Simulation summary

We ran r²SCAN+rVV10 on a surface Cu atom (bonded to 9 Cu, and to O of the adsorbate; 0.1 Å above the adsorbate-free surface's top heavy atom; one of 2 alike) beside reacted WO2Cl2 (split into ClO2W (on Cu) and Cl (on Cu)) on clean Cu(111) surface (1.14 nm⁻² coverage) (remark: other products may be lower) and found that its shortest Cu–Cu bond length is 2.49 angstrom, its longest Cu–Cu bond length is 2.61 angstrom and its Cu(surface)-O(adsorbate) bond distance is 2.15 angstrom.
We ran HSE on a gallium-for-titanium substitution neighboring an oxygen monovacancy in rutile (titanium dioxide) (charge 0, spin 1/2, about C1 symmetry, nucleus: Ga with 5 O at 1.83 to 1.95 Å, part of the defect, 7.3 Å from the atom with the most spin) (remark: the defect's images may have set the spin's place; the isotropic part lacks core polarization) and found that its ⁶⁹Ga principal hyperfine coupling constant (smallest in magnitude) is 0.33 MHz, its gallium-69 hyperfine parameter along the principal axis of second-strongest coupling is 0.40 MHz and its largest-magnitude principal value of the ⁶⁹Ga hyperfine tensor is 0.43 MHz.
When the reaction Cu(Me-amd)* → Cu(CH3NC(CH3)NCH2)* + H* on Al-terminated θ-CuAl2(001) precovered with 6.2 C2H5 per nm² (1.46 nm² cell, Me-amd: N,N'-dimethylacetamidinate) is calculated with harmonic transition-state theory on rev-vdW-DF2 (remark: this method missed its lab check on clean surfaces' barriers; the surface itself rearranges; the layer rearranges into a higher form than its reference, and a lower one may exist; the layer has a lower arrangement that the search missed; may be too fast, as any rise to the separated fragments isn't counted), the log10 of the forward rate constant in s⁻¹ at 200 °C is -1.8, the log10 of the forward rate constant in s⁻¹ at 300 °C is 0.7 and the log10 of the forward rate constant in s⁻¹ at 400 °C is 2.5.
We ran r²SCAN on r²SCAN+rVV10 geometries on a surface Ta atom (bonded to 5 N, and to N of the adsorbate; 0.6 Å below the adsorbate-free surface's top heavy atom) beside intact adsorbed NMe3 on uncovered, distorted (100) face of TaN in its cubic phase (0.65 nm⁻² coverage) (remark: the thin slab distorts; the surface is metastable, as it has a lower form) and found that its Ta Bader charge (ground state) is 1.89 e and its net Bader charge of the core-ionized tantalum atom, core-hole charge included is 1.40 e.
We ran HSE06 ΔSCF on r²SCAN geometries on a Zn atom (neighbours O at 1.94, 2.01 and 2.05 Å; H at 1.64 Å; nearest metal In at 3.10 Å; 1.64 Å from the defect) at an O vacancy with one H 4.0 Å away (charge -1; as H on metal; the missing O was bonded to 2 In and 2 Zn; the metals nearest to the vacant site are Ga at 1.6 Å, In at 1.6 Å, Zn at 2.1 Å, Ga at 3.2 Å and Zn at 3.4 Å) in amorphous In-Ga-Zn oxide (In:Ga:Zn = 3:1:1) (remark: not checked against measurements; a learned potential made the glass; it may ionize in a larger cell; metals trap two of the electrons, and in HSE06 such forms are almost never as stable as charge +1; without the cell's charged background, about 0.2 eV higher per unit of positive charge) and found that its Zn 2p core-level shift (CLS) from the mean Zn binding energy in the pristine film is -0.21 eV.
We ran r²SCAN ΔSCF on a selenium-for-phosphorus substitution neighboring an indium monovacancy in indium phosphide (charge -2, atom: In with 3 P at 2.55 to 2.56 Å and 1 Se at 2.65 Å, 2.6 Å from the defect) (remark: such values missed their lab check, which had only other elements; one k-point can split like atoms by about 0.3 eV) and found that its ΔEB(In 3d) relative to the perfect crystal is -0.23 eV, its initial-state term of ΔEB(In 3d) (defective minus perfect crystal) is -0.26 eV and its final-state contribution to the In 3d core-level shift relative to the perfect crystal is 0.03 eV.
When amorphous-phase Co₅₀Ti₅₀ (quenched from the melt, started from a ferromagnetic spin configuration) is calculated with GGA-PBEsol (remark: a learned potential made the glass), the g(EF) is 0.96 states/(eV atom).
We ran HSE on an O vacancy near the interface of ZrO2/SiO2 on Si(001) (0.4 Å into the amorphous SiO2 from interface 3, the second interface of SiO2 with ZrO2, at a site bonded to 1 Si + 2 Zr) (remark: one site in one model) and found that its net spin magnetic moment in charge state 0 is 0.00 μ_B and its d_min(Si-Zr) across the vacancy, q = 0 is 2.95 angstrom.
When the gas-phase ion-pair formation e⁻ + Hdmamp → CH3C(CH2)(CH3)OH⁻ + NMe2⁺ (rearranged) + e⁻ (parent molecule: 1-dimethylamino-2-methyl-2-propanol) is calculated with PBE0-D3(BJ)//ωB97X-D3(BJ) (remark: not checked against measurements), the reaction threshold energy from thermochemistry at 0 K is 8.60 eV.
When the reaction Al-O + HCl → Al-Cl + H-O of one molecule with one Al-O bond in amorphous Al3O3N (at one 1.83 Å bond picked as typical, with the attacked Al bonded to 4 O and 1 N, and the leaving O to 3 Al at angles of 114° and 129° to the bond) is calculated with PBE0-D3(BJ) on r²SCAN+rVV10 geometries (remark: a learned potential made the glass; the molecule falls apart with no barrier; the attacked bond doesn't fully break), the computed Γ-point electronic gap of the cell in the reaction's final state is 5.75 eV.
When an O atom (bonded to 1 Ga at 1.80 Å, 1 Hf at 1.98 Å and 1 In at 2.23 Å; 2.2 Å from the defect's centre; 0.8 Å into the amorphous InGaZnO4 from the interface) at an O vacancy (charge +2; 0.9 Å into the amorphous InGaZnO4 from the interface) in a stack of amorphous HfO2 on amorphous InGaZnO4 is calculated with r²SCAN ΔSCF on HSE06 geometries (remark: atoms' shifts narrowly missed their lab check; one small model of the interface; includes a wider rearrangement of the stack), the O 1s CLS vs. mean BE inside defect-free a-InGaZnO₄ is 0.23 eV.
When In on Hf's site next to interstitial Cu in monoclinic HfO2 in P21/c (charge -1, spin 1/2, about C1 symmetry, nucleus: Cu with 3 O at 1.96 to 2.27 Å, 1 In at 2.58 Å and 3 Hf at 2.58 to 2.76 Å, part of the defect and with the most spin) is calculated with r²SCAN on HSE06 geometries (remark: this charge is never the stable one), the spin-up minus spin-down electron count in the atom's Voronoi cell is 0.268 electrons.
When an O atom (bonded to 2 In, 1 Ga and 1 Zn; 3.22 Å from the defect) at an O vacancy with one H 2.4 Å away (charge -1; as H on metal; the missing O was bonded to 3 In and 1 Ga; the metals nearest to the vacant site are Ga at 1.4 Å, In at 1.9 Å, In at 2.1 Å, In at 2.5 Å and Ga at 3.4 Å) in amorphous InGaZnO4 is calculated with r²SCAN (remark: not checked against measurements; a learned potential made the glass; it may ionize in a larger cell; metals trap two of the electrons, and in HSE06 such forms are almost never as stable as charge +1; without the cell's charged background, about 0.2 eV higher per unit of positive charge; with the core hole its sign may differ), the O 1s XPS binding energy shift (initial-state approximation) referenced to the mean of all O sites in the defect-free film is -0.36 eV and the initial-state O 1s core-level binding energy shift relative to the same atom in the defect-free structure is 0.07 eV.
When one impact of a neutral 50 eV Ar atom on α-cristobalite SiO₂(101) at 4.9 single silanols nm⁻² after addition of HCl (2.5 nm⁻²) (incident along the normal, on a line that passes 1.64 Å from O 0.3 Å below the top and 1.97 Å from H at the top, slab at 0 K, depths below the host's highest atom, negative above it) is calculated with r²SCAN molecular dynamics (remark: one trajectory, not a mean), the projectile's kinetic energy 437.8 fs into the simulation is 0.46 eV.
When a Ga atom (bonded to 5 O; 3.97 Å from the defect) at interstitial H (charge -1; as H on metal; nearest metals Zn at 1.6 Å, Zn at 1.8 Å, Zn at 2.9 Å, In at 3.3 Å and Ga at 3.5 Å) in amorphous InGaZnO_x (In/Ga/Zn molar ratio 1/2/1) is calculated with HSE06 on r²SCAN geometries (remark: such values missed their lab check; a learned potential made the glass; usually not the lowest form at this charge; includes a lasting rearrangement of the glass), the ⁷¹Ga quadrupolar coupling constant C_Q is -21.0 MHz.
We ran r²SCAN on an O atom (bonded to 3 In and 1 Zn; 3.05 Å from the defect) at an O vacancy holding two H (charge 0; as two H on metals; the missing O was bonded to 2 In and 2 Zn; nearest metals In at 2.1 Å, Zn at 2.2 Å, Zn at 2.4 Å, In at 2.8 Å and Zn at 3.0 Å) in amorphous ternary oxide containing indium and zinc in a mole ratio of 1 to 2 (remark: such values missed their lab check; a learned potential made the glass; includes a lasting rearrangement of the glass) and found that its ¹⁷O QCC (C_Q) is -2.80 MHz and its quadrupolar asymmetry parameter ηQ is 0.41.
We ran LAK on r²SCAN geometries on an O atom (bonded to 3 Ga at 1.86 to 1.90 Å) in amorphous ternary oxide containing gallium and zinc in a mole ratio of 5 to 1 (defect-free, melt-quenched sample 8) (remark: such values missed their lab check; a learned potential made the glass) and found that its ¹⁷O QCC (C_Q) is 5.24 MHz.
We ran harmonic transition-state theory on rev-vdW-DF2 on the reaction MoO2(acac)2* → MoO2(CH3C(O)CC(CH3)O)(acac)* + H* on Mo(110) precovered with 4.6 O per nm² (1.75 nm² cell, acac: acetylacetonate) (remark: this method missed its lab check on clean surfaces' barriers; may be too fast, as any rise to the separated fragments isn't counted) and found that its log10 of the forward rate constant in s⁻¹ at 200 °C is 7.9, its log10 of the forward rate constant in s⁻¹ at 300 °C is 8.8, its log10 of the forward rate constant in s⁻¹ at 400 °C is 9.5 and its log10(reaction probability per collision from the gas) at 300 °C, site blocking by the layer ignored is 0.0.
When the reaction Te-O + HF → Te-F + H-O of one molecule with one Te-O bond in amorphous TeO2 (at one 2.13 Å bond picked for a low transition state, with the attacked Te bonded to 4 O, and the leaving O to 2 Te at an angle of 112° to the bond) is calculated with PBE0-D3(BJ) on r²SCAN+rVV10 geometries (remark: a learned potential made the glass; the molecule splits at another bond first), the computed Γ-point electronic gap of the cell in the reaction's final state is 4.64 eV.
We ran r²SCAN on one excess Ge atom in tetragonal dititanium nitride in P4₂/mnm (on a N site, having kicked out the N atom) and found that its μ(Ge) is 0 μ_B, its relaxation volume is 21.4 Å³ and its shortest germanium-titanium distance is 2.29 angstrom.
When an ordered monolayer of the thiol C12H26S (R-SH → RS* + ½ H2, R = dodecyl) on bare tetragonal W2N(001), of the β-Mo2N type (5.46 molecules per nm², 1 per cell) is calculated with rev-vdW-DF2 (remark: this kind of calculation missed its lab check; such changes were mostly too negative), the work function change upon coating is -0.89 eV.
When a Si3≡C• dangling bond near the Al₂O₃/4H-SiC(0001) interface (0.9 Å into the 4H-SiC from interface 2, the C face, (000-1), of 4H-SiC against Al2O3, total charge +1, reaction: C-H → bare C + H in a nearby bond) is calculated with r²SCAN (remark: one path at one site in one model; the bonds that change differ from those named; only H's modes are counted; the same calculation in HSE06 missed its lab check), the zero-point energy correction to the forward activation energy, with hydrogen is -0.145 eV, the ZPE(TS) − ZPE(initial state), D isotope is -0.103 eV, the zero-point energy correction to the reverse barrier for hydrogen is -0.127 eV, the zero-point energy correction to the reverse barrier for deuterium is -0.090 eV, the ZPE correction to the reaction energy (H) is -0.019 eV and the ZPE correction to the reaction energy (D) is -0.013 eV.
When an O atom (bonded to 2 Ga and 2 Zn; to 1 Ga and 3 Zn without the defect; 3.72 Å from the defect) at an O vacancy (charge +2; the missing O was bonded to 1 Ga and 3 Zn; nearest metals Zn at 2.1 Å, Zn at 2.3 Å, Zn at 2.5 Å, Ga at 3.1 Å and Zn at 3.3 Å) in amorphous ternary oxide containing gallium and zinc in a mole ratio of 1 to 2 is calculated with r²SCAN (remark: such values missed their lab check; a learned potential made the glass; includes a lasting rearrangement of the glass), the ¹⁷O QCC (C_Q) is -3.31 MHz and the quadrupolar asymmetry parameter ηQ is 0.29.
We ran rev-vdW-DF2 on the loss of one Cl atom from adsorbed RhCl₃ to the Rh(111) surface, leaving RhCl₂* and Cl*, at a C₂H₅ precoverage of 5.0 per nm² (slab cell with a surface area of 1.01 nm²) (remark: this method missed its lab check on clean surfaces' barriers; an adsorbed state may be short-lived; it may split as it lands; no saddle, and the path may rise further) and found that its energy of the highest point on the proposed path relative to the adsorbed reactant is 0.23 eV.